Computed values

We ran DFT-r2SCAN on the PdTa₂(100) surface (space group P4/nmm, no. 129) (8.2 Å thick film) and found that its average nearest-neighbor distance is 2.681 Å, its slab thickness between the outermost nuclei is 6.541 Å and its shortest interatomic distance is 2.627 Å.

We ran DFT-r2SCAN on the Mg₅Zr₄(100) surface (space group I4/mmm, no. 139) (9.8 Å thick film) and found that its average nearest-neighbor distance is 3.075 Å, its slab thickness between the outermost nuclei is 8.088 Å and its shortest interatomic distance is 3.008 Å.

When a (100) surface slab of Al₈W₃ (~13 Å slab cut parallel to {320} of the tetragonal parent structure, with Co occupying the outermost Al sites) is calculated with DFT-PBEsol, the average nearest-neighbor distance is 2.580 Å, the vertical distance between the top and bottom atoms is 12.36 Å and the nearest-neighbor distance between a substituted site and the rest of the film is 2.373 Å.

When the AgCuLaY(110) surface (space group F-43m, no. 216) (12.7 Å thick film) is calculated with DFT-r2SCAN, the average nearest-neighbor distance is 2.986 Å, the slab thickness between the outermost nuclei is 10.80 Å and the shortest interatomic distance is 2.881 Å.

When a (010) film of Ru2Si (about 8 Å thick, with Co for the outermost Ru) is calculated with DFT-PBEsol, the average nearest-neighbor distance is 2.342 Å, the vertical distance between the top and bottom atoms is 5.843 Å and the nearest-neighbor distance between a substituted site and the rest of the film is 2.273 Å.

When the (10-11) surface of Ti6Ni7 (space group R-3m) (12.1 Å film) is calculated with DFT-r2SCAN, the average nearest-neighbor distance is 2.453 Å, the slab thickness between the outermost nuclei is 11.48 Å and the shortest interatomic distance is 2.341 Å.

We ran DFT-PBEsol on the C₂MnY(11-20) surface (space group P6₃/mmc, no. 194) (8.4 Å thick film) (remark: doubtful) and found that its average nearest-neighbor distance is 1.843 Å, its slab thickness between the outermost nuclei is 6.741 Å and its shortest interatomic distance is 1.390 Å.

When the Bi₂La₃S(11-20) surface (space group P-3m1, no. 164) (8.9 Å thick film) is calculated with DFT-r2SCAN, the average nearest-neighbor distance is 3.051 Å, the slab thickness between the outermost nuclei is 7.291 Å and the shortest interatomic distance is 2.873 Å.

When the O₄SbTl(100) surface (space group Cmmm, no. 65) (10.3 Å thick film) is calculated with DFT-r2SCAN, the average nearest-neighbor distance is 2.016 Å, the slab thickness between the outermost nuclei is 9.705 Å and the shortest interatomic distance is 1.913 Å.

When the EuKNaNbO₅(100) surface (space group P4/nmm, no. 129) (5.6 Å thick film) is calculated with DFT-PBEsol, the average nearest-neighbor distance is 2.076 Å, the slab thickness between the outermost nuclei is 4.617 Å and the shortest interatomic distance is 1.833 Å.

When the MnN₃Zn₂(100) surface (space group Cmc2₁, no. 36) (9.4 Å thick film) is calculated with DFT-PBEsol (remark: not the ground state), the average nearest-neighbor distance is 1.814 Å, the slab thickness between the outermost nuclei is 7.625 Å and the shortest interatomic distance is 1.709 Å.

We ran DFT-HSE06 on the BeGeN₂(100) surface (space group Pna2₁, no. 33) (10.3 Å thick film) and found that its average nearest-neighbor distance is 1.715 Å, its slab thickness between the outermost nuclei is 8.505 Å and its shortest interatomic distance is 1.562 Å.

We ran DFT-r2SCAN on the (010) surface of AgCuAu2Sn2 (space group Cmme) (6.6 Å film) and found that its average nearest-neighbor distance is 2.767 Å, its slab thickness between the outermost nuclei is 4.162 Å and its shortest interatomic distance is 2.708 Å.

We ran r2SCAN+D3(BJ) on a 2D sheet of F₂MnO₆S₂ (space group P-3, no. 147) (number of layers: 1) and found that its average nearest-neighbor distance is 1.531 Å, its vertical distance between the top and bottom atoms is 6.321 Å and its lattice parameter along the a axis is 5.094 Å.

We ran DFT-HSE06 on the AuCdKS₂(010) surface (space group P2/c, no. 13) (5.3 Å thick film) and found that its average nearest-neighbor distance is 2.545 Å, its slab thickness between the outermost nuclei is 4.524 Å and its shortest interatomic distance is 2.336 Å.

When the BaN₃V(100) surface (space group Cmcm, no. 63) (8.5 Å thick film) is calculated with DFT-PBEsol, the average nearest-neighbor distance is 1.781 Å, the slab thickness between the outermost nuclei is 6.642 Å and the shortest interatomic distance is 1.246 Å.

When the Cl₅Cs₂IrO(001) surface (space group Cmcm, no. 63) (8.6 Å thick film) is calculated with DFT-HSE06, the average nearest-neighbor distance is 2.482 Å, the slab thickness between the outermost nuclei is 7.582 Å and the shortest interatomic distance is 1.761 Å.

When the Br₃CsZn(001) surface (space group C2/m, no. 12) (17.4 Å thick film) is calculated with DFT-HSE06, the average nearest-neighbor distance is 2.665 Å, the slab thickness between the outermost nuclei is 14.61 Å and the shortest interatomic distance is 2.361 Å.

We ran DFT-PBEsol on the (001) surface of bct Sn (space group I4/mmm) (11.8 Å film) and found that its average nearest-neighbor distance is 3.155 Å, its slab thickness between the outermost nuclei is 9.860 Å and its shortest interatomic distance is 3.119 Å.

When the MgS₂SeZn₂(100) surface (space group Imm2, no. 44) (3.9 Å thick film) is calculated with DFT-HSE06, the average nearest-neighbor distance is 2.294 Å, the slab thickness between the outermost nuclei is 2.570 Å and the shortest interatomic distance is 2.251 Å.

We ran r2SCAN+D3(BJ) on a 2D sheet of CoMn₂O₆ (space group P-31m, no. 162) (2 layers thick) and found that its average nearest-neighbor distance is 1.880 Å, its vertical distance between the top and bottom atoms is 6.411 Å and its avg. interlayer spacing is 4.517 Å.

We ran DFT-r2SCAN on the AgAl₃Ni₂(110) surface (space group P4/mmm, no. 123) (8.1 Å thick film) and found that its average nearest-neighbor distance is 2.485 Å, its slab thickness between the outermost nuclei is 6.253 Å and its shortest interatomic distance is 2.365 Å.

We ran DFT-r2SCAN on the (110) surface of Cr8Co (space group I4/mmm) (11.9 Å film) (remark: doubtful) and found that its average nearest-neighbor distance is 2.417 Å, its slab thickness between the outermost nuclei is 10.32 Å and its shortest interatomic distance is 2.388 Å.

When the Al₃Ru₅Ti₂(110) surface (space group P2/m, no. 10) (5.5 Å thick film) is calculated with DFT-r2SCAN, the average nearest-neighbor distance is 2.457 Å, the slab thickness between the outermost nuclei is 4.804 Å and the shortest interatomic distance is 2.358 Å.